formula; space group; case; method; remark; result
amorphous ternary oxide containing indium and gallium in a mole ratio of 1 to 2; -; O atom (bonded to 1 In and 2 Ga at 1.83 to 2.10 Å), undefected host, quenched structure no. 8; LAK on r2SCAN geometries; "such values missed their lab check; a learned potential made the glass"; oxygen-17 quadrupolar coupling C_Q 5.00 MHz
the reaction Cu(hfac)(cod)* → Cu(cod)* + hfac* on Al-terminated θ-CuAl2(001) precovered with 15.9 Al per nm²; -; 1.83 nm² cell, cod: 1,5-cyclooctadiene, hfac: hexafluoroacetylacetonate; optB88-vdW//rev-vdW-DF2; "the same calculation in rev-vdW-DF2 missed its lab check on clean surfaces' barriers; the saddle has no imaginary mode on a rigid slab"; transition-state energy relative to the gas-phase reactant -3.06 eV
amorphous In-Ga-Zn oxide (In:Ga:Zn = 2:1:3); -; "O atom (bonded to 3 In and 1 Ga; 3.06 Å from the defect) at interstitial H (charge +1; as a hydroxyl; nearest metals Ga at 2.4 Å, Zn at 2.6 Å, Zn at 2.7 Å, In at 2.7 Å and Ga at 3.0 Å)"; r2SCAN; "such values missed their lab check; a learned potential made the glass"; "oxygen-17 quadrupolar coupling C_Q 3.52 MHz; quadrupole asymmetry parameter η 0.48"
α-cristobalite SiO2(101) surface with 4.9 single silanol groups per nm²; -; "band of the bend of OH bonded to Si (the 2nd highest in wavenumber of 3 such; 2 modes per cell) at the reacting site after the step Si-O-H* + HfCl4 → Si-O-HfCl3* + HCl (earlier: SiCl4 binds at O-H and loses Cl as HCl, then H2O replaces the grafted group's Cl with OH, releasing HCl (three times)), 1.6 nm² surface cell"; r2SCAN+rVV10; the product may have lower forms; proportion of the band due to the named motion 68 %
hexagonal La2O3; P-3m1; interstitial O, net spin 0 μB at charge +2 and 1 μB at charge +1, in a metastable form at charge +1; HSE06; one charge is never the lowest (negative U); "mass-weighted atomic displacement between the relaxed +2 and +1 charge states 5.19 amu^½ Å; largest atomic displacement between the +2 and +1 charge states 0.53 angstrom"
Nb at the Rh/SiO2 coincidence phase boundary, (111) plane of Rh against the O-terminated (0001) plane of α-quartz SiO2; -; substituting for Rh 1.0 Å from the interface plane, one solute atom per 0.81 nm², matched at 13:4 surface cells, rotated by 13.9°, SiO2 strained by -1.5% and -1.5%; r2SCAN; "not checked against measurements; an idealized interface, with no sites tried inside the SiO2; may depend strongly on the coverage"; energy change on moving the solute from a substitutional site in bulk Rh to the segregation site -1.17 eV
W(CO)6 adsorbed on bare Pd(111); -; coverage 0.95 per nm², intact; vdW-DF2; at best metastable, as a reacted form is lower in r2SCAN+rVV10; min. d(C–Pd), adsorbate C to surface Pd 2.04 angstrom
gas-phase silylation Ru(C2H5)Cp(CO)2 + SiH2Cl2 → Ru(SiHCl2)Cp(CO)2 + C2H6; -; -; PBE0-D3(BJ)//ωB97X-D3(BJ); "not checked against measurements; part of the path wasn't followed, so the barrier may be higher; a lower saddle may exist"; H(TS) − H(separated reactants) at 298 K on the singlet (S = 0) surface 146.1 kJ mol⁻¹
m-HfO2; -; complex of a nitrogen-on-oxygen substitution and a scandium-on-hafnium substitution, lowest formation energy configuration for each q; HSE06; not checked against measurements; "relaxation volume (charge state +1, electron reservoir at the VBM) 1.6 Å³; ΔV_rel (q = +1, EF = EC) 1.6 Å³"
P21/c HfO2 with 12.5% La on the cation sublattice, 3.12% compensating vacancies on the O sublattice and sequential dopant filling of adjacent (010) cation planes (indexed in the polar cell); -; Hf28La4O62 supercell, zero stress; HSE06 on r2SCAN+rVV10 geometries; not checked against measurements; calculated band gap (counting any defect levels) 4.93 eV
TiN(001)/m-HfO2(010)/TiN(001) stack with 7.5 extra O atoms per nm²; -; "N atom (bonded to 6 Ti at 2.09 to 2.24 Å; 2.9 Å from the defect's centre; 4.4 Å into the electrode from the electrode's other outer plane) at O on N's site (4.4 Å into the electrode from the electrode's outer plane) in a stack"; PBEsol ΔSCF on r2SCAN geometries; "atoms' shifts narrowly missed their lab check; one small model of the interface"; "EB(N 1s, with defect) − EB(N 1s, same atom without defect) -0.11 eV; N 1s core-level shift in the initial-state approximation, with respect to the same atom in the absence of the defect -0.10 eV; N 1s chemical shift due to final-state effects, relative to the same atom in the defect-free system -0.01 eV"
bulk BP (F-43m) in which 1.56% of the boron sites are occupied by tin (impurity density 6.7×10²⁰ cm⁻³); -; periodic dopants in charge state q = 0, undoped lattice parameters from r2SCAN, w/o SOC; HSE06 on r2SCAN geometries; not checked against measurements; "VBM energy of the doped crystal relative to the pristine VBM, after alignment at the host cores 0.011 eV; valence-band-edge spectral weight after doping 97 %; proportion of the VBM wavefunction residing on Sn 1.9 %; ΔEC on doping (host-core aligned) -0.084 eV; unfolded spectral weight of the conduction band minimum 97 %; Sn character at the bottom of the conduction band 3.1 %"
β-Si3N4; P63/m; V on Si's site, charge +1, no free-carrier scattering, 1e20 defects/cm³, averaged over directions; r2SCAN + T-matrix and Boltzmann transport; "this method missed its lab check on dopants that give free carriers; this method makes the pure crystal's conductivity far too high"; lattice thermal conductivity at 300 K with defect scattering from the mass difference only 162 W/(m K)
Ge(111) with one F on each top Ge atom; -; etch step (*Ge)3GeF + MeOH(g) → (*Ge)3Ge(OCH3) + HF(g) (MeOH replacing F), 1.25 nm² supercell; ωB97M-V//r2SCAN+rVV10; r2SCAN+rVV10 missed its lab check on barriers; "reaction barrier with respect to the adsorbed reactant 0.49 eV; relative energy of the transition state, with the separated reactants as zero -0.21 eV; reverse activation barrier relative to the adsorbed products 0.33 eV; overall energy barrier, desorption included (largest energy rise from any state to any later state) 0.63 eV"
bare Pt(111); -; reaction N2H4 → NHNH2* + H* (dissociative adsorption), 1.07 nm² cell; rev-vdW-DF2//r2SCAN+rVV10; "not checked against measurements; its electronic state is in doubt"; "reactant adsorption energy (negative if bound) -1.50 eV; reaction energy relative to the separated reactants -1.11 eV; energy of the product at the best site found, relative to the separated reactants -1.31 eV"
monoclinic O2Zr; P2_1/c; complex of a fluorine-on-oxygen substitution and a strontium-on-zirconium substitution, charge 0, spin 1/2, on the O site with 3 Zr at a mean 2.09 Å, about C1 symmetry, nucleus: F with 2 Zr at 2.09 to 2.23 Å and 1 Sr at 2.30 Å, part of the defect, 3.1 Å from the atom with the most spin; HSE06; "this charge is never the stable one; in a test radical the isotropic part was over 25% off the all-electron value"; "¹⁹F principal hyperfine coupling constant (smallest in magnitude) -2.28 MHz; intermediate-magnitude principal value of the ¹⁹F hyperfine tensor 2.70 MHz; principal fluorine-19 hyperfine coupling of greatest magnitude -2.71 MHz; core-polarisation correction to a_iso(¹⁹F) -0.07 MHz"
Si(100)-(2×1), with one H on each dimer atom; -; "band of the C-C stretch of CH bonded to two C and Ru (mixed with the bend of CH bonded to two C and Ru; C-C stretch of CH2 bonded to two C; the highest in wavenumber of 3 such; one mode per cell) at the reacting site after the step Si-H* + Ru(EtCp)(dmpd) → Si-Ru(EtCp)* + Hdmpd (dmpd = 2,4-dimethylpentadienyl), 1.2 nm² cell"; r2SCAN+rVV10; the product may have lower forms; "band position (harmonic approximation) 1496 cm-1; harmonic frequency with H replaced by D 1453 cm-1"
amorphous Si2N2O; -; reaction Si-O + CH3OH → Si-OCH3 + H-O of one molecule with one Si-O bond, at one 1.61 Å bond picked as typical, with the attacked Si bonded to 3 O and 1 N, and the leaving O to 2 Si at an angle of 114° to the bond; PBE0-D3(BJ) on r2SCAN+rVV10 geometries; "barely checked against measurements; a learned potential made the glass; probably about 0.2 eV too low, to judge by coupled cluster on molecules; the attacked bond doesn't fully break"; "transition state energy ETS (referenced to the free gas and pristine glass) 3.36 eV; reaction barrier measured from the molecule's most stable state beside the bond 2.07 eV"
dangling bond on a C atom bonded to three C, near the interface of SiO2 on diamond(111); -; 0.7 Å into the diamond from interface 1, total charge +1, reaction: C-H + H on an anion → bare C + H2; r2SCAN; "one path at one site in one model; not checked against measurements"; "forward barrier height 3.02 eV; activation energy of the reverse reaction 0.36 eV; reaction energy, ΔE 2.66 eV"
HCOOH(ads) → COOH(ads) + H(ads) on Me-amd-precovered (2.5 nm⁻²) Ir(111); -; 1.61 nm² cell, Me-amd: N,N'-dimethylacetamidinate; rev-vdW-DF2; -; "C–H distance in the transition state, breaking bond 1.27 angstrom; modulus of the imaginary harmonic frequency of the transition structure on a rigid slab 213 cm-1; net charge on the adsorbate at the saddle point (Bader partitioning) -0.15 e; E_ZPE(TS) − E_ZPE(IS) -0.08 eV"
Ru; P6_3/mmc; manganese as a solute on the (0001) face, Mn adsorbed in an hcp hollow on the terrace, one atom per 8.1 Å of close-packed B-type step ({111}-like microfacet), unreconstructed stepped (01-19) surface, alternating A- and B-type steps, average terrace width 10.5 Å; r2SCAN+rVV10 on rescaled PBEsol geometries; "relaxed with another moment than this method's; this functional magnetizes the slab"; Mn magnetic moment 4.1 μB
solid Mg2(dmamp)2(acac)2; -; molecular solid crystallizing in P-1, primitive cell containing 1 formula unit; PBE0-D4//rev-vdW-DF2; "the same calculation in rev-vdW-DF2 missed its lab check on differences between like compounds; melting and decomposition are ignored; this method overstates metal-organics' vapor pressures, on average over tenfold"; log₁₀[p_vap(25 °C)/Pa] -1.5
reaction of adsorbed Rh(CH2CHCH2)(CO)2 with adsorbed O to give adsorbed Rh(CH2CHCH2)(CO) and adsorbed CO2 on Rh(111) pre-covered with 7.9 O atoms per nm²; -; supercell area of 1.01 nm²; harmonic transition-state theory on optB88-vdW//rev-vdW-DF2; "the same calculation in rev-vdW-DF2 missed its lab check on clean surfaces' barriers; the layer rearranges into a higher form than its reference, and a lower one may exist; the search may have missed a lower arrangement of the layer; may be too fast, as any rise to the separated fragments isn't counted"; "log10 of the forward reaction rate per site in s⁻¹ at unit coverages and 200 °C -1.1; log10 of the forward reaction rate per site in s⁻¹ at unit coverages and 300 °C 1.4; log10 of the forward reaction rate per site in s⁻¹ at unit coverages and 400 °C 3.2"
4H-CSi; P6_3mc; complex of a magnesium-on-silicon substitution and a phosphorus-on-carbon substitution, 4H polytype, charge +2, C3v symmetry, atom: the defect's Mg, with 4 C and 1 P as neighbours; PBEsol at r2SCAN's lattice; the ground state's spin is unsure; highest local vibrational mode (LVM) frequency with only this atom allowed to move 387 cm-1